DFT results

At the PBEsol on HSE06 geometries level, Ba on Hf's site next to Sn on Hf's site in monoclinic HfO2 in P21/c (charge -1, spin 1/2, about C1 symmetry, nucleus: Ba with 8 O at 2.38 to 3.21 Å, part of the defect, 4.43 Å from the atom with the most spin) (remark: the isotropic part lacks core polarization) shows an isotropic ¹³⁷Ba hyperfine coupling a of 78.4 MHz and an anisotropic ¹³⁷Ba hyperfine parameter b (A∥ = a + 2b) of 29.4 MHz. At the HSE06 on r2SCAN geometries level, an O atom (bonded to 3 In and 1 Ga; 3.83 Å from the defect) at interstitial H (charge -1; as a hydroxyl; nearest metals Ga at 2.6 Å, In at 2.7 Å, In at 2.9 Å, In at 2.9 Å and Ga at 2.9 Å) in a-InGaO (In:Ga = 1:1) (remark: such values missed their lab check; a learned potential made the glass; metals trap two of the electrons, and in HSE06 such forms are almost never as stable as charge +1) shows a ¹⁷O QCC (C_Q) of -1.50 MHz.